Calculated properties

crystal  case  method  remark  result
a-Al2O3/β-Ga2O3(-201)  O atom (bonded to 3 Al at 1.78 to 1.84 Å; 4.6 Å from the defect's centre; 3.6 Å into the amorphous Al2O3 from the other interface) at an O vacancy (charge +2; 5.4 Å into the amorphous Al2O3 from the interface) in a stack  HSE06 ΔSCF  atoms' shifts narrowly missed their lab check; one small model of the interface; the glass has partly ordered; includes a wider rearrangement of the stack; atoms move off their sites; includes this model's interface dipole  core-level O 1s binding-energy shift (relative to the mean line inside the β-Ga2O3 without the defect) 1.28 eV
hydroxyl-covered monoclinic HfO2(001) with a bridging OH density of 7.6 × 10¹⁴ cm⁻²  O atom (bonded to H and C; donating an H bond to O) of intact adsorbed HCOOH, coverage 0.95 per nm²  HSE06 ΔSCF on r2SCAN+rVV10 geometries  not checked against measurements; at best metastable, as a reacted form is lower  core-level O 1s binding-energy shift (relative to O bonded to H and C in gaseous HCOOH) -1.59 eV
amorphous Al2O3 on amorphous InGa3Zn2O8  O atom (bonded to 2 Al at 1.76 to 1.78 Å and 1 Ga at 1.85 Å; 2.0 Å from the defect's centre; 0.5 Å into the amorphous Al2O3 from the interface) at an O vacancy (charge +2; 1.9 Å into the amorphous Al2O3 from the interface) in a stack  r2SCAN ΔSCF on HSE06 geometries  atoms' shifts narrowly missed their lab check; one small model of the interface  core-level O 1s binding-energy shift (relative to the mean line inside the amorphous Al2O3 without the defect) 0.70 eV
Si4O5N2 on Si(001)  O atom (bonded to 3 Si at 1.75 to 1.85 Å; 0.1 Å from the defect's centre; 0.3 Å into the amorphous Si4O5N2 from the interface) at an N vacancy (charge +1; 0.4 Å into the amorphous Si4O5N2 from the interface) in a stack  HSE06 ΔSCF  atoms' shifts narrowly missed their lab check; one small model of the interface; atoms move off their sites  core-level O 1s binding-energy shift (relative to the same atom without the defect) 1.93 eV
Al2O3 on InGaZn4O7 (both amorphous)  O atom (bonded to 1 H at 1.00 Å, 1 Al at 1.91 Å and 2 Zn at 2.02 Å; bonded to the added H; 0.5 Å into the amorphous InGaZn4O7 from the interface) at W on Zn's site with added H (charge +5; 1.9 Å into the amorphous InGaZn4O7 from the interface) in a stack  PBEsol ΔSCF on HSE06 geometries  atoms' shifts narrowly missed their lab check; one small model of the interface; includes a wider rearrangement of the stack; an unsure alignment  core-level O 1s binding-energy shift (relative to the same atom without the defect) 1.65 eV; initial-state part of the O 1s shift (relative to the same atom without the defect) 1.41 eV; final-state (screening) part of the O 1s shift (relative to the same atom without the defect) 0.24 eV
a-InZnO (In:Zn = 1:2)  O atom (neighbours Zn at 1.90 Å (which has 4 O), Zn at 1.98 Å (4 O), Zn at 2.22 Å (4 O), In at 2.32 Å (6 O)), defect-free, quenched sample 7  HSE06 ΔSCF on r2SCAN geometries  not checked against measurements; a learned potential made the glass  core-level O 1s binding-energy shift (relative to its element's mean in the defect-free film) 0.34 eV
amorphous ZrO2 on amorphous Al2O3  O atom (bonded to 4 Zr at 2.11 to 2.36 Å; 2.2 Å from the defect's centre; 5.9 Å into the amorphous ZrO2 from the interface) at an O vacancy (charge +1; spin moment 1 μB; 5.6 Å into the amorphous ZrO2 from the interface) in a stack  PBEsol ΔSCF on HSE06 geometries  atoms' shifts narrowly missed their lab check; one small model of the interface; the mean of any spin-split line; includes a wider rearrangement of the stack  core-level O 1s binding-energy shift (relative to the mean line inside the amorphous ZrO2 without the defect) 0.58 eV
bare monoclinic-phase ZrO2 (-111) substrate  O atom (in C9H21O3Ti; bonded to C and Ti, and to Zr of the surface; one of 2 alike) of reacted Ti(OiPr)4 (split into C9H21O3Ti (on O and Zr) and C3H7O (on Zr)), coverage 0.56 per nm²  r2SCAN ΔSCF on r2SCAN+rVV10 geometries  not checked against measurements; other products may be lower  core-level O 1s binding-energy shift (relative to O bonded to C and Ti in gaseous Ti(OiPr)4) 0.37 eV; initial-state part of the O 1s shift (relative to O bonded to C and Ti in gaseous Ti(OiPr)4) 1.49 eV; final-state (screening) part of the O 1s shift (relative to O bonded to C and Ti in gaseous Ti(OiPr)4) -1.12 eV
amorphous Si2N2O terminated with 1.7 NH2, 3.4 OH and 3.4 NH per nm²  O atom (bonded to N of the surface; accepting an H bond from O) of reacted O3 (split into O2 (on Si) and H2NO (with NH2 from the slab, with no bond to the surface)), coverage 0.85 per nm²  HSE06 ΔSCF on r2SCAN+rVV10 geometries  not checked against measurements; one small patch, and a learned potential made the glass; the surface is metastable, as it has a lower form; other products may be lower; less sure, as electrons probably drifted into a level that the hole pulls down  core-level O 1s binding-energy shift (relative to O bonded to O in gaseous O3) -3.11 eV
(111)Si/SiO2 structure (model no. 2)  O atom (bonded to 2 Si at 1.60 to 1.62 Å with an angle of 161°; 4.1 Å from the defect's centre; 1.9 Å into the amorphous SiO2 from the interface) at a Si dangling bond (backed by three Si, a centre of the Pb family) (charge 0; spin moment 1 μB; 1.1 Å into the Si from the interface) in a stack  HSE06 ΔSCF  atoms' shifts narrowly missed their lab check; one small model of the interface; the mean of any spin-split line  core-level O 1s binding-energy shift (relative to the mean line inside the amorphous SiO2 without the defect) -0.47 eV
TiN(001)/m-ZrO2(010)/TiN(001) stack  O atom (bonded to 1 Al at 1.89 Å, 3 Zr at 2.19 to 2.38 Å and 1 Ti at 2.23 Å; bonded to the added Al; 2.2 Å into the monoclinic ZrO2(010) from the electrode's outer plane) at Al on N's site (2.4 Å into the monoclinic ZrO2(010) from the electrode's outer plane) in a stack  PBEsol ΔSCF on r2SCAN geometries  atoms' shifts narrowly missed their lab check; one small model of the interface; the stack has a lower, rebuilt form; includes a wider rearrangement of the stack; atoms move off their sites; the stack's own moments are left out  core-level O 1s binding-energy shift (relative to the same atom without the defect) 0.57 eV; initial-state part of the O 1s shift (relative to the same atom without the defect) 0.67 eV; final-state (screening) part of the O 1s shift (relative to the same atom without the defect) -0.10 eV
pristine Pt(111)  O atom (bonded to Ru, and to Pt of the surface; one of 3 alike) of intact adsorbed RuO4, coverage 0.94 per nm²  r2SCAN ΔSCF on r2SCAN+rVV10 geometries  not checked against measurements  core-level O 1s binding-energy shift (relative to O bonded to Ru in gaseous RuO4, after adding the adsorbate-free surface's work function) -3.87 eV; initial-state part of the O 1s shift (relative to O bonded to Ru in gaseous RuO4, after adding the adsorbate-free surface's work function) -0.35 eV; final-state (screening) part of the O 1s shift (relative to O bonded to Ru in gaseous RuO4, after adding the adsorbate-free surface's work function) -3.52 eV
bare hexagonal La2O3(0001)  surface O atom (bonded to 4 La; 0.8 Å below the adsorbate-free surface's top heavy atom) beside intact adsorbed HfCl4, coverage 0.83 per nm²  r2SCAN ΔSCF on r2SCAN+rVV10 geometries  its lab check passed, but had no case like this; the substrate's O line converged slowly; a little less sure, as it converged slowly  core-level O 1s binding-energy shift (relative to the substrate's own line) -0.09 eV; final-state (screening) part of the O 1s shift (relative to the substrate's own line) 0.14 eV
amorphous HfO2/monolayer WS2 stack  O atom (bonded to 4 Hf at 2.07 to 2.34 Å; 2.4 Å from the defect's centre; 6.1 Å into the amorphous HfO2 from the other interface) at an O vacancy (charge 0; 6.2 Å into the amorphous HfO2 from the interface) in a stack  r2SCAN ΔSCF on HSE06+D3(BJ) geometries  atoms' shifts narrowly missed their lab check; one small model of the interface  core-level O 1s binding-energy shift (relative to the mean line inside the amorphous HfO2 without the defect) 0.28 eV
non-crystalline In–Ga–Zn oxide with [In]:[Ga]:[Zn] = 2:3:1  O atom (neighbours Ga at 1.80 Å (which has 4 O), Ga at 1.92 Å (4 O), In at 2.21 Å (6 O); 3.4 Å from the defect) at an O vacancy holding one H (charge +1; as H on metal; the missing O was bonded to 1 In and 2 Ga; nearest metals Ga at 1.6 Å, In at 2.5 Å, Ga at 2.8 Å, Ga at 2.8 Å and In at 3.2 Å)  LAK ΔSCF on r2SCAN geometries  not checked against measurements; a learned potential made the glass; includes a lasting rearrangement of the glass; without the cell's charged background, about 0.2 eV higher per unit of positive charge  core-level O 1s binding-energy shift (relative to its element's mean in the defect-free film) 0.04 eV
amorphous In-Ga oxide (In:Ga = 2:1)  O atom (neighbours Ga at 1.84 Å (which has 4 O), In at 2.14 Å (5 O), In at 2.15 Å (6 O)), defect-free, quenched sample 6  r2SCAN ΔSCF  not checked against measurements; a learned potential made the glass  core-level O 1s binding-energy shift (relative to its element's mean in the defect-free film) -0.06 eV